Computed values

We ran r2SCAN meta-GGA on an O vacancy in amorphous In-Ga-Sn oxide (In:Ga:Sn = 1:1:1) (remark: a learned potential made the glass; probably too shallow; leaves out levels buried in the valence band; some of its traps are shallow in r2SCAN, and may ionise in a larger cell) and found that its site-to-site standard deviation of the filled Kohn-Sham defect level, q = 0 is 0.29 eV.